Computed values

Calculations on In in I41/acd with DFT (r2SCAN) yield a reflectance (450 nm) of 87 %, a reflectance (550 nm) of 89 %, a reflectance (633 nm) of 88 % and a reflectance (650 nm) of 88 %.